According to r2SCAN, an O atom (bonded to 3 In and 1 Zn; 2.82 Å from the defect) at an O vacancy with one H 2.7 Å away (charge -1; as H on metal; the missing O was bonded to 4 In; the metals nearest to the vacant site are In at 1.9 Å, In at 2.3 Å, In at 2.6 Å, In at 2.7 Å and In at 2.8 Å) in amorphous In-Ga-Zn oxide (In:Ga:Zn = 3:1:1) (remark: not checked against measurements; a learned potential made the glass; it may ionize in a larger cell; metals trap two of the electrons, and in HSE06 such forms are almost never as stable as charge +1; without the cell's charged background, about 0.2 eV higher per unit of positive charge; with the core hole its sign may differ) has an O 1s binding energy shift in the initial-state approximation, relative to the O mean in the pristine film of -0.07 eV and an O 1s binding energy shift in the initial-state approximation, relative to the same atom without the defect of 0.07 eV. At the r2SCAN level, an O atom (bonded to 1 Ga and 3 Zn; 3.10 Å from the defect) at an O vacancy holding two H (charge +2; as one H on metal and a hydroxyl; the missing O was bonded to 2 Ga and 1 Zn; nearest metals Ga at 1.8 Å, Ga at 1.9 Å, Zn at 3.2 Å, Ga at 3.4 Å and Ga at 3.5 Å) in Ga-Zn-O in the amorphous phase (Ga:Zn at. ratio 2:1) (remark: not checked against measurements; a learned potential made the glass; without the cell's charged background, about 0.2 eV higher per unit of positive charge; with the core hole its sign may differ) shows an O 1s binding energy shift in the initial-state approximation, relative to the O mean in the pristine film of 0.45 eV and an O 1s binding energy shift in the initial-state approximation, relative to the same atom without the defect of 0.04 eV. At the r2SCAN level, an O atom (bonded to 3 In and 1 Zn; 3.35 Å from the defect) at an O vacancy (charge 0; the missing O was bonded to 2 In, 1 Ga and 1 Zn; nearest metals Zn at 1.4 Å, In at 1.8 Å, In at 2.3 Å, Ga at 2.7 Å and Ga at 3.8 Å) in amorphous 2:3:1 indium-gallium-zinc oxide (remark: not checked against measurements; a learned potential made the glass; with the core hole its sign may differ) shows an O 1s binding energy shift in the initial-state approximation, relative to the O mean in the pristine film of 0.26 eV and an O 1s binding energy shift in the initial-state approximation, relative to the same atom without the defect of -0.08 eV. According to r2SCAN, interstitial H (charge +1) in In-Zn-O in the amorphous phase (In:Zn at. ratio 2:1) (remark: not checked against measurements; a learned potential made the glass; without the cell's charged background, about 0.2 eV higher per unit of positive charge; with the core hole its sign may differ; some sites aren't minima in HSE06; some sites include a lasting rearrangement of the glass) has a ΔBE(O 1s) (initial state, with defect minus without for the same atoms, mean over non-OH O at r ≤ 4 Å from the defect, 32-site average) of 0.06 eV, an initial-state O 1s core-level shift (CLS) in binding energy, averaged over non-OH O within a 4 Å radius of the defect versus the same atoms in the pristine host, lowest among 32 defect sites of -0.10 eV and a ΔBE(O 1s) (initial state, with defect minus without for the same atoms, mean over non-OH O at r ≤ 4 Å from the defect, max over 32 sites) of 0.16 eV. At the r2SCAN level, an O atom (bonded to 2 Ga and 1 Zn; to 2 Ga and 2 Zn without the defect; 3.48 Å from the defect) at an O vacancy holding one H (charge -1; as H on metal; the missing O was bonded to 2 Ga and 1 Zn; nearest metals Ga at 1.8 Å, Ga at 1.8 Å, Zn at 2.4 Å, Zn at 3.0 Å and Zn at 3.3 Å) in Ga-Zn-O in the amorphous phase (Ga:Zn at. ratio 1:1) (remark: not checked against measurements; a learned potential made the glass; metals trap two of the electrons; without the cell's charged background, about 0.2 eV higher per unit of positive charge; with the core hole its sign may differ) shows an O 1s binding energy shift in the initial-state approximation, relative to the O mean in the pristine film of -0.18 eV and an O 1s binding energy shift in the initial-state approximation, relative to the same atom without the defect of -0.67 eV. At the r2SCAN level, an O atom (bonded to 3 Ga; 3.52 Å from the defect) at interstitial H (charge +1; as a hydroxyl; nearest metals Ga at 2.4 Å, Ga at 2.5 Å, Ga at 2.8 Å, Ga at 3.0 Å and Ga at 3.1 Å) in amorphous Ga2O3 (remark: not checked against measurements; a learned potential made the glass; includes a lasting rearrangement of the glass; without the cell's charged background, about 0.2 eV higher per unit of positive charge; with the core hole its sign may differ) shows an O 1s binding energy shift in the initial-state approximation, relative to the O mean in the pristine film of 0.36 eV and an O 1s binding energy shift in the initial-state approximation, relative to the same atom without the defect of -0.01 eV. According to r2SCAN, an O atom (bonded to 2 In and 1 Ga; 3.47 Å from the defect) at an O vacancy (charge 0; the missing O was bonded to 2 Ga; nearest metals Ga at 1.6 Å, Ga at 1.7 Å, Ga at 2.6 Å, In at 3.3 Å and In at 3.5 Å) in amorphous In-Ga oxide (In:Ga = 1:2) (remark: not checked against measurements; a learned potential made the glass; with the core hole its sign may differ) has an O 1s binding energy shift in the initial-state approximation, relative to the O mean in the pristine film of -0.08 eV and an O 1s binding energy shift in the initial-state approximation, relative to the same atom without the defect of -0.11 eV. At the r2SCAN level, an O atom (bonded to 4 In; 3.34 Å from the defect) at an O vacancy (charge 0; the missing O was bonded to 4 In; nearest metals In at 1.8 Å, In at 2.1 Å, In at 2.3 Å, In at 2.7 Å and Ga at 3.7 Å) in In-Ga-O in the amorphous phase (In:Ga at. ratio 2:1) (remark: not checked against measurements; a learned potential made the glass; with the core hole its sign may differ) shows an O 1s binding energy shift in the initial-state approximation, relative to the O mean in the pristine film of -0.23 eV and an O 1s binding energy shift in the initial-state approximation, relative to the same atom without the defect of -0.21 eV. According to r2SCAN, an O atom (bonded to 1 Ga and 3 Zn; 2.73 Å from the defect) at interstitial H (charge +1; as a hydroxyl; nearest metals Zn at 2.4 Å, Zn at 2.4 Å, Zn at 2.7 Å, In at 2.8 Å and Ga at 2.9 Å) in reduced-density amorphous InGaZnO4 (ρ = 5.24 g cm⁻³) (remark: not checked against measurements; a learned potential made the glass; includes a lasting rearrangement of the glass; without the cell's charged background, about 0.2 eV higher per unit of positive charge; with the core hole its sign may differ) has an O 1s binding energy shift in the initial-state approximation, relative to the O mean in the pristine film of 0.41 eV and an O 1s binding energy shift in the initial-state approximation, relative to the same atom without the defect of 0.13 eV. According to r2SCAN, an O atom (bonded to 3 In and 1 Zn; 3.44 Å from the defect) at an O vacancy holding two H (charge +2; as one H on metal and a hydroxyl; the missing O was bonded to 3 In; nearest metals In at 2.1 Å, In at 2.1 Å, In at 2.2 Å, In at 3.0 Å and In at 3.5 Å) in amorphous 4:1:1 indium-gallium-zinc oxide (remark: not checked against measurements; a learned potential made the glass; the structure isn't a minimum in HSE06; without the cell's charged background, about 0.2 eV higher per unit of positive charge; with the core hole its sign may differ) has an O 1s binding energy shift in the initial-state approximation, relative to the O mean in the pristine film of 0.34 eV and an O 1s binding energy shift in the initial-state approximation, relative to the same atom without the defect of 0.18 eV. According to r2SCAN, an O atom (bonded to 2 In and 2 Ga; 3.80 Å from the defect) at interstitial H (charge -1; as H on metal; nearest metals In at 1.7 Å, In at 2.1 Å, In at 2.9 Å, Ga at 3.0 Å and In at 3.6 Å) in In-Ga-O in the amorphous phase (In:Ga at. ratio 3:1) (remark: not checked against measurements; a learned potential made the glass; usually not the lowest form at this charge; includes a lasting rearrangement of the glass; without the cell's charged background, about 0.2 eV higher per unit of positive charge; with the core hole its sign may differ) has an O 1s binding energy shift in the initial-state approximation, relative to the O mean in the pristine film of 0.26 eV and an O 1s binding energy shift in the initial-state approximation, relative to the same atom without the defect of 0.07 eV. At the r2SCAN level, an O atom (bonded to 3 In; 2.50 Å from the defect) at an O vacancy holding one H (charge -1; as H on metal; the missing O was bonded to 3 In and 1 Ga; nearest metals Ga at 1.7 Å, In at 2.0 Å, In at 2.4 Å, In at 2.7 Å and In at 2.9 Å) in In-Ga-O in the amorphous phase (In:Ga at. ratio 1:1) (remark: not checked against measurements; a learned potential made the glass; the structure isn't a minimum in HSE06; it may ionize in a larger cell; metals trap two of the electrons, and in HSE06 such forms are almost never as stable as charge +1; without the cell's charged background, about 0.2 eV higher per unit of positive charge; with the core hole its sign may differ) shows an O 1s binding energy shift in the initial-state approximation, relative to the O mean in the pristine film of -0.40 eV and an O 1s binding energy shift in the initial-state approximation, relative to the same atom without the defect of 0.10 eV. At the r2SCAN level, an O atom (bonded to 1 In and 3 Zn; 2.83 Å from the defect) at an O vacancy with one H 2.5 Å away (charge -1; as H on metal; the missing O was bonded to 2 In and 2 Zn; the metals nearest to the vacant site are In at 1.6 Å, In at 1.9 Å, In at 2.5 Å, Zn at 2.5 Å and Zn at 2.8 Å) in amorphous 5:1:6 indium-gallium-zinc oxide (remark: not checked against measurements; a learned potential made the glass; it may ionize in a larger cell; metals trap two of the electrons, and in HSE06 such forms are almost never as stable as charge +1; includes a lasting rearrangement of the glass; without the cell's charged background, about 0.2 eV higher per unit of positive charge; with the core hole its sign may differ) shows an O 1s binding energy shift in the initial-state approximation, relative to the O mean in the pristine film of 0.52 eV and an O 1s binding energy shift in the initial-state approximation, relative to the same atom without the defect of 0.20 eV. At the r2SCAN level, an O atom (bonded to 3 Ga and 1 Zn; 3.04 Å from the defect) at an O vacancy holding one H (charge -1; as H on metal; the missing O was bonded to 3 Ga and 1 Zn; nearest metals Ga at 1.6 Å, Ga at 1.7 Å, Ga at 2.3 Å, Zn at 2.6 Å and Ga at 3.4 Å) in Ga-Zn-O in the amorphous phase (Ga:Zn at. ratio 5:1) (remark: not checked against measurements; a learned potential made the glass; metals trap two of the electrons; without the cell's charged background, about 0.2 eV higher per unit of positive charge; with the core hole its sign may differ) shows an O 1s binding energy shift in the initial-state approximation, relative to the O mean in the pristine film of -0.11 eV and an O 1s binding energy shift in the initial-state approximation, relative to the same atom without the defect of -0.17 eV. At the r2SCAN level, an O atom (neighbours Ga at 1.81 Å (which has 4 O), Ga at 1.84 Å (4 O), Ga at 2.06 Å (6 O)) in In-Ga-O in the amorphous phase (In:Ga at. ratio 1:5) (defect-free, quenched sample 3) (remark: not checked against measurements; a learned potential made the glass) shows an O 1s binding energy shift in the initial-state approximation, relative to the O mean in the pristine film of 0.09 eV. According to r2SCAN, an O atom (bonded to 2 Ga and 1 Zn; 3.23 Å from the defect) at an O vacancy holding two H (charge +2; as one H on metal and a hydroxyl; the missing O was bonded to 2 Ga and 1 Zn; nearest metals Ga at 1.6 Å, Zn at 2.7 Å, Ga at 2.8 Å, Ga at 2.8 Å and Ga at 3.1 Å) in amorphous In-Ga-Zn oxide (In:Ga:Zn = 1:2:1) (remark: not checked against measurements; a learned potential made the glass; without the cell's charged background, about 0.2 eV higher per unit of positive charge; with the core hole its sign may differ) has an O 1s binding energy shift in the initial-state approximation, relative to the O mean in the pristine film of -0.03 eV and an O 1s binding energy shift in the initial-state approximation, relative to the same atom without the defect of 0.08 eV. According to r2SCAN, an O atom (bonded to 3 Zn; 2.81 Å from the defect) at an O vacancy with two H 4.1 and 4.2 Å away (charge 0; as two H on metals; the missing O was bonded to 4 In; the metals nearest to the vacant site are In at 2.3 Å, In at 2.6 Å, In at 2.6 Å, In at 2.8 Å and Zn at 3.0 Å) in amorphous In-Zn oxide (In:Zn = 1:2) (remark: not checked against measurements; a learned potential made the glass; with the core hole its sign may differ) has an O 1s binding energy shift in the initial-state approximation, relative to the O mean in the pristine film of -0.79 eV and an O 1s binding energy shift in the initial-state approximation, relative to the same atom without the defect of -0.20 eV. According to r2SCAN, an O atom (bonded to 4 Zn; 3.97 Å from the defect) at an O vacancy with one H 2.3 Å away (charge -1; as H on metal; the missing O was bonded to 1 In and 3 Zn; the metals nearest to the vacant site are In at 1.5 Å, Zn at 1.7 Å, Zn at 1.9 Å, Zn at 2.4 Å and Zn at 3.4 Å) in In-Zn-O in the amorphous phase (In:Zn at. ratio 1:1) (remark: not checked against measurements; a learned potential made the glass; it may ionize in a larger cell; metals trap two of the electrons, and in HSE06 such forms are almost never as stable as charge +1; without the cell's charged background, about 0.2 eV higher per unit of positive charge; with the core hole its sign may differ) has an O 1s binding energy shift in the initial-state approximation, relative to the O mean in the pristine film of -0.04 eV and an O 1s binding energy shift in the initial-state approximation, relative to the same atom without the defect of 0.15 eV. According to r2SCAN, an O atom (neighbours Ga at 1.81 Å (which has 4 O), Zn at 2.05 Å (4 O), In at 2.16 Å (6 O)) in amorphous 2:1:3 indium-gallium-zinc oxide (defect-free, quenched sample 5) (remark: not checked against measurements; a learned potential made the glass) has an O 1s binding energy shift in the initial-state approximation, relative to the O mean in the pristine film of -0.13 eV. According to r2SCAN, an O atom (bonded to 4 In; 3.31 Å from the defect) at interstitial H (charge -1; as a hydroxyl; nearest metals In at 2.5 Å, In at 2.6 Å, In at 2.6 Å, In at 2.7 Å and In at 3.0 Å) in amorphous In2O3 (remark: not checked against measurements; a learned potential made the glass; it may ionize in a larger cell; metals trap two of the electrons, and in HSE06 such forms are almost never as stable as charge +1; includes a lasting rearrangement of the glass; without the cell's charged background, about 0.2 eV higher per unit of positive charge; with the core hole its sign may differ) has an O 1s binding energy shift in the initial-state approximation, relative to the O mean in the pristine film of 0.24 eV and an O 1s binding energy shift in the initial-state approximation, relative to the same atom without the defect of -0.10 eV. According to r2SCAN, an O atom (bonded to 4 Zn; 3.23 Å from the defect) at an O vacancy (charge 0; the missing O was bonded to 4 Zn; nearest metals Zn at 1.5 Å, Zn at 1.7 Å, Zn at 2.4 Å, Zn at 2.9 Å and Zn at 3.0 Å) in Ga-Zn-O in the amorphous phase (Ga:Zn at. ratio 1:5) (remark: not checked against measurements; a learned potential made the glass; includes a lasting rearrangement of the glass; with the core hole its sign may differ) has an O 1s binding energy shift in the initial-state approximation, relative to the O mean in the pristine film of 0.29 eV and an O 1s binding energy shift in the initial-state approximation, relative to the same atom without the defect of 0.26 eV. At the r2SCAN level, an O atom (bonded to 2 Ga; to 3 Ga without the defect; 2.60 Å from the defect) at an O vacancy holding two H (charge 0; as two H on metals; the missing O was bonded to 2 Ga and 1 Zn; nearest metals Ga at 1.8 Å, Ga at 2.4 Å, Zn at 2.6 Å, Ga at 3.0 Å and Ga at 3.6 Å) in amorphous 1:4:1 indium-gallium-zinc oxide (remark: not checked against measurements; a learned potential made the glass; includes a lasting rearrangement of the glass; with the core hole its sign may differ) shows an O 1s binding energy shift in the initial-state approximation, relative to the O mean in the pristine film of -0.27 eV and an O 1s binding energy shift in the initial-state approximation, relative to the same atom without the defect of -0.40 eV. At the r2SCAN level, an O atom (bonded to 3 In and 1 Zn; 2.87 Å from the defect) at an O vacancy holding one H (charge -1; as H on metal; the missing O was bonded to 3 In; nearest metals In at 1.8 Å, In at 2.1 Å, In at 2.4 Å, In at 3.4 Å and In at 3.6 Å) in In-Zn-O in the amorphous phase (In:Zn at. ratio 5:1) (remark: not checked against measurements; a learned potential made the glass; it may ionize in a larger cell; metals trap two of the electrons, and in HSE06 such forms are almost never as stable as charge +1; without the cell's charged background, about 0.2 eV higher per unit of positive charge; with the core hole its sign may differ) shows an O 1s binding energy shift in the initial-state approximation, relative to the O mean in the pristine film of 0.09 eV and an O 1s binding energy shift in the initial-state approximation, relative to the same atom without the defect of 0.25 eV. According to r2SCAN, an O atom (bonded to 2 In, 1 Ga and 1 Zn; 3.93 Å from the defect) at an O vacancy holding one H (charge +1; as H on metal; the missing O was bonded to 1 In, 1 Ga and 2 Zn; nearest metals In at 2.0 Å, Zn at 2.1 Å, Zn at 2.3 Å, Ga at 2.5 Å and In at 3.6 Å) in amorphous In-Ga-Zn oxide (In:Ga:Zn = 3:2:1) (remark: not checked against measurements; a learned potential made the glass; includes a lasting rearrangement of the glass; without the cell's charged background, about 0.2 eV higher per unit of positive charge; with the core hole its sign may differ) has an O 1s binding energy shift in the initial-state approximation, relative to the O mean in the pristine film of 0.57 eV and an O 1s binding energy shift in the initial-state approximation, relative to the same atom without the defect of 0.03 eV. At the r2SCAN level, an O atom (bonded to 4 Zn; 3.93 Å from the defect) at interstitial H (charge -1; as a hydroxyl; nearest metals Zn at 2.4 Å, Zn at 2.4 Å, Zn at 2.6 Å, Zn at 2.8 Å and In at 2.9 Å) in amorphous In-Zn oxide (In:Zn = 1:5) (remark: not checked against measurements; a learned potential made the glass; it may ionize in a larger cell; metals trap two of the electrons, and in HSE06 such forms are almost never as stable as charge +1; without the cell's charged background, about 0.2 eV higher per unit of positive charge; with the core hole its sign may differ) shows an O 1s binding energy shift in the initial-state approximation, relative to the O mean in the pristine film of -0.49 eV and an O 1s binding energy shift in the initial-state approximation, relative to the same atom without the defect of -0.08 eV. According to r2SCAN, an O atom (bonded to 1 Ga and 3 Zn; 3.41 Å from the defect) at an O vacancy (charge +2; the missing O was bonded to 3 Zn; nearest metals Zn at 2.1 Å, Zn at 2.7 Å, Zn at 2.7 Å, Ga at 3.2 Å and Zn at 3.3 Å) in Ga-Zn-O in the amorphous phase (Ga:Zn at. ratio 1:2) (remark: not checked against measurements; a learned potential made the glass; includes a lasting rearrangement of the glass; without the cell's charged background, about 0.2 eV higher per unit of positive charge; with the core hole its sign may differ) has an O 1s binding energy shift in the initial-state approximation, relative to the O mean in the pristine film of 0.17 eV and an O 1s binding energy shift in the initial-state approximation, relative to the same atom without the defect of -0.13 eV. According to r2SCAN, an O atom (bonded to 3 Ga; 2.89 Å from the defect) at interstitial H (charge +1; as a hydroxyl; nearest metals Ga at 2.4 Å, Zn at 2.6 Å, Ga at 2.7 Å, Ga at 2.9 Å and Zn at 3.0 Å) in amorphous 1:3:2 indium-gallium-zinc oxide (remark: not checked against measurements; a learned potential made the glass; without the cell's charged background, about 0.2 eV higher per unit of positive charge; with the core hole its sign may differ) has an O 1s binding energy shift in the initial-state approximation, relative to the O mean in the pristine film of 1.09 eV and an O 1s binding energy shift in the initial-state approximation, relative to the same atom without the defect of 0.09 eV.